Calculated properties

Calculations on a metal with a share of the trapped electrons at interstitial H (charge -1; with two electrons trapped on metals) in underdense amorphous InGaZnO4 of density 5.53 g/cm³ with LAK ΔSCF on r²SCAN geometries (remark: not checked against measurements; a learned potential made the glass; most sites may ionize in a larger cell; some sites include a lasting rearrangement of the glass; most sites are probably less stable than at charge +1) yield a scatter (1σ) of the core-level Zn 2p binding-energy shift (over 8 sites where that is Zn) of 0.20 eV.
Calculations on the nearest metal to an H on metal at interstitial H (charge -1) in amorphous mixed oxide of indium, gallium and zinc in the atomic proportions 1:3:2 with LAK ΔSCF on r²SCAN geometries (remark: not checked against measurements; a learned potential made the glass; some sites aren't minima in HSE06; some sites include a lasting rearrangement of the glass; most sites probably have a lower form) yield a scatter (1σ) of the core-level Zn 2p binding-energy shift (over 10 sites where that is Zn) of 0.26 eV.
Calculations on a metal with a share of the trapped electrons at interstitial H (charge -1; with two electrons trapped on metals) in amorphous mixed oxide of indium, gallium and zinc in the atomic proportions 1:1:2 with LAK ΔSCF on r²SCAN geometries (remark: not checked against measurements; a learned potential made the glass; some sites may ionize in a larger cell; some sites include a lasting rearrangement of the glass; most sites are probably less stable than at charge +1) yield a scatter (1σ) of the core-level Zn 2p binding-energy shift (over 8 sites where that is Zn) of 0.21 eV.
Calculations on a random atom in amorphous mixed oxide of indium, gallium and zinc in the atomic proportions 4:1:1 (defect-free) with r²SCAN ΔSCF (remark: not checked against measurements; a learned potential made the glass) yield a scatter (1σ) of the core-level Zn 2p binding-energy shift (over 8 sites) of 0.22 eV, a core-level Zn 2p binding-energy shift (relative to its element's mean in the defect-free film, mean over the 5 sites where it's bonded to 4 O) of 0.02 eV and a core-level Zn 2p binding-energy shift (relative to its element's mean in the defect-free film, mean over the 3 sites where it's bonded to 5 O) of -0.11 eV.
Calculations on the nearest metal to an H on metal at interstitial H (charge -1) in amorphous In-Zn oxide (In:Zn = 1:2) with HSE06 ΔSCF on r²SCAN geometries (remark: not checked against measurements; a learned potential made the glass; some sites may ionize in a larger cell; some sites aren't minima in HSE06; some sites include a lasting rearrangement of the glass; most sites probably have a lower form) yield a scatter (1σ) of the core-level Zn 2p binding-energy shift (over 7 sites where that is Zn) of 0.26 eV.
With LAK ΔSCF on r²SCAN geometries, we obtain for the nearest metal to an H on metal at an O vacancy holding one H (charge -1; with two electrons trapped on metals) in gallium zinc oxide (amorphous, 1 Ga per 5 Zn) (remark: not checked against measurements; a learned potential made the glass; some sites may ionize in a larger cell; most sites are probably less stable than at charge +1) a scatter (1σ) of the core-level Zn 2p binding-energy shift (over 5 sites where that is Zn) of 0.31 eV.